Calculated properties

Within GGA-PBE, GdGa3O6 in Cm (on the lattice of InGa3O6) (remark: without LO-TO splitting) is found to have an ω_max(Γ) of 780 cm⁻¹.